First-principles data

When a single interstitial Co atom in a-TiSi2O6 (in the 0 charge state, mean over the most stable site of each cell) is calculated with r2SCAN (remark: a learned potential made the glass; charge or spin leaves the guest in some cells), the Bader charge on the Co atom is 0.72 e and the N↑ − N↓ is 1 μ_B.
We ran r2SCAN on r2SCAN+rVV10 geometries on a surface Co atom (bonded to 9 Co, and to 3 C of the adsorbate; level with the adsorbate-free surface's top heavy atom) beside intact adsorbed Mo(C6H6)2 on clean (0001) surface of cobalt (adsorption density 1.19 nm⁻²) (remark: partly dissociated, with a bond stretched by over 18%) and found that its ground-state Bader charge of Co is 0.14 e, its QTAIM charge of Co in the presence of the core hole, including the hole's charge is 0.02 e, its ground-state local spin moment of Co is 1.51 μ_B and its Co local spin moment in the core-ionized state is 0.25 μ_B.
When Co migration by the vacancy mechanism in NiSi2 [Fm-3m] (on Ni's site, paired with a vacancy of Ni) is calculated with r2SCAN, the QTAIM (Bader) net atomic charge of Co at the saddle point is -0.60 e, the Co magnetic moment at the saddle point is 0 μ_B, the defect relaxation volume in the saddle-point configuration is 0.2 Å^3, the shortest Co-Si interatomic distance at the saddle point is 2.18 angstrom and the shortest Co-Ni interatomic distance at the saddle point is 2.70 angstrom.